Calculated properties

We ran PBEsol on Zr2Sn (Cmmm) and found that its density of electronic states g(E) within roughly 0.2 eV on either side of the Fermi level is 0.765 states/eV per atom, its Voigt–Reuss–Hill shear modulus is 47.57 GPa, its modulus of elasticity (Hill average) is 124.8 GPa, its Voigt-Reuss-Hill Poisson ratio ν_VRH is 0.312, its polycrystalline longitudinal sound velocity is 4.741 km/s and its polycrystalline shear wave velocity is 2.478 km/s. We ran r2SCAN+SOC on Zr3AuN (Pm-3m, no. 221) and found that its density of electronic states g(E) within roughly 0.2 eV on either side of the Fermi level is 0.611 states/eV per atom. When NbGe2 (I4/mmm) (on the lattice of VGe2) is calculated with PBEsol, the density of electronic states g(E) within roughly 0.2 eV on either side of the Fermi level is 0.291 states/eV per atom and the average Fermi velocity is 7.120 10⁵ m/s. We ran HISS on CuAuSn (I4mm, no. 107) and found that its density of electronic states g(E) within roughly 0.2 eV on either side of the Fermi level is 0.226 states/eV per atom. When Rh2CuAl (P4/mmm) (on the lattice of Ni2CuAl) is calculated with TM, the density of electronic states g(E) within roughly 0.2 eV on either side of the Fermi level is 0.970 states/eV per atom and the average Fermi velocity is 3.430 10⁵ m/s. When HfMoN (P4/nmm, no. 129) is calculated with WC, the density of electronic states g(E) within roughly 0.2 eV on either side of the Fermi level is 0.400 states/eV per atom. We ran PBEsol on Ta2TiB6 (P6/mmm, no. 191) and found that its density of electronic states g(E) within roughly 0.2 eV on either side of the Fermi level is 0.244 states/eV per atom, its Voigt–Reuss–Hill shear modulus is 245.2 GPa, its modulus of elasticity (Hill average) is 579.3 GPa, its C11 is 654.4 GPa, its C12 is 120.1 GPa and its C13 is 170.5 GPa. We ran r2SCAN on ScZrRuFe (F-43m) (-1.5% biaxial strain in the (001) plane) and found that its density of electronic states g(E) within roughly 0.2 eV on either side of the Fermi level is 0.502 states/eV per atom, its average Fermi velocity is 5.512 10⁵ m/s, its energy relative to the unstrained structure is 8.008 meV per atom and its half-trace of the in-plane stress tensor (compression negative) is -5.441 GPa. When ordered Sn0.25Ge0.75 (P3m1, no. 156) (under uniaxial strain of -3% in the [11-20] direction, other dimensions fixed) is calculated with r2SCAN-L, the density of electronic states g(E) within roughly 0.2 eV on either side of the Fermi level is 0.064 states/eV per atom, the energy relative to the unstrained structure is 10.51 meV per atom and the uniaxial normal stress (compression negative) is -3.865 GPa. We ran HSE06+D3(BJ) on HfTiSe2Te2 (P2/m) (+2% uniaxial strain along [010], other dimensions held) and found that its density of electronic states g(E) within roughly 0.2 eV on either side of the Fermi level is 0.145 states/eV per atom, its energy relative to the unstrained structure is 3.532 meV per atom and its uniaxial normal stress (compression negative) is 2.209 GPa. When HfGe2 (Fddd) (on the lattice of TiGe2) is calculated with GAM, the density of electronic states g(E) within roughly 0.2 eV on either side of the Fermi level is 0.276 states/eV per atom. When Ir4Ni (R-3m, no. 166) (-3% (0001) biaxial strain) is calculated with r2SCAN+rVV10, the density of electronic states g(E) within roughly 0.2 eV on either side of the Fermi level is 1.067 states/eV per atom, the energy relative to the unstrained structure is 66.60 meV per atom and the half-trace of the in-plane stress tensor (compression negative) is -28.30 GPa. We ran LDA on CuGe2Sb3 (Imm2) and found that its density of electronic states g(E) within roughly 0.2 eV on either side of the Fermi level is 0.148 states/eV per atom. We ran vdW-DF-cx on RuB2 (Pmmn, no. 59) and found that its density of electronic states g(E) within roughly 0.2 eV on either side of the Fermi level is 0.216 states/eV per atom. We ran HSE06 on CuAg4In3 (P-6m2, no. 187) (lattice fixed to that of AuAg4In3) (remark: doubtful) and found that its density of electronic states g(E) within roughly 0.2 eV on either side of the Fermi level is 0.310 states/eV per atom. When ZnSb (P-1) is calculated with r2SCAN, the density of electronic states g(E) within roughly 0.2 eV on either side of the Fermi level is 0.077 states/eV per atom. We ran LDA on Ti4C2GeAl (P-6m2) and found that its density of electronic states g(E) within roughly 0.2 eV on either side of the Fermi level is 0.391 states/eV per atom. When BaLaAuO4 (I4mm, no. 107) (lattice fixed to that of BaLaCuO4) is calculated with PBEsol, the density of electronic states g(E) within roughly 0.2 eV on either side of the Fermi level is 0.303 states/eV per atom. We ran r2SCAN on VSn (P6/mmm, no. 191) and found that its density of electronic states g(E) within roughly 0.2 eV on either side of the Fermi level is 0.772 states/eV per atom, its Drude plasma energy ħω_p averaged over directions is 2.872 eV, its free-carrier plasma energy in the ab plane is 3.308 eV, its Drude ħω_p (c-axis component) is 1.689 eV, its (ρλ)_avg over directions is 17.30 10⁻¹⁶ Ω m² and its ab-plane ρ × λ is 13.23 10⁻¹⁶ Ω m². We ran optPBE-vdW on Nb7Au (P4/mmm, no. 123) (under 16 GPa) and found that its density of electronic states g(E) within roughly 0.2 eV on either side of the Fermi level is 0.860 states/eV per atom. We ran rMS-RPBEl on Sc2PdAu (P4/mmm) and found that its density of electronic states g(E) within roughly 0.2 eV on either side of the Fermi level is 0.682 states/eV per atom and its average Fermi velocity is 5.715 10⁵ m/s. We ran PBEsol on TiWGe (P-62m, no. 189) and found that its density of electronic states g(E) within roughly 0.2 eV on either side of the Fermi level is 0.860 states/eV per atom, its Voigt–Reuss–Hill shear modulus is 72.82 GPa, its modulus of elasticity (Hill average) is 194.7 GPa, its C11 is 305.1 GPa, its C12 is 180.8 GPa and its C13 is 141.5 GPa. We ran PBEsol on AgSn2 (Fm-3m, no. 225) (remark: doubtful) and found that its density of electronic states g(E) within roughly 0.2 eV on either side of the Fermi level is 0.525 states/eV per atom and its average Fermi velocity is 10.44 10⁵ m/s. We ran LAK on Hf2V2CN3 (Pmm2, no. 25) and found that its density of electronic states g(E) within roughly 0.2 eV on either side of the Fermi level is 0.328 states/eV per atom, its DOS spin polarization near E_F is 44.79 % and its max. atomic spin moment m_s is 1.887 μB.